In experiments on unstrained YNbO4 (M fergusonite (monoclinic), C2/c), the highest zone-centre phonon is 815 cm⁻¹ (powder, Raman-active modes only, Raman spectroscopy). With GGA-PBEsol, we obtain for yttrium orthoniobate (I4_1/amd) (+4.5% [100]/[001] shear strain) (remark: without LO-TO splitting) a top zone-centre optical mode of 898 cm^-1.